Simulation summary

amorphous InGaZnO₄ quenched at 270 K/ps, Zn atom (bonded to 4 O at 1.95 to 2.08 Å), pristine, quenched model 2
functional: HSE06 on r2SCAN geometries
remark: such values missed their lab check; a learned potential made the glass
⁶⁷Zn C_Q: 24.2 MHz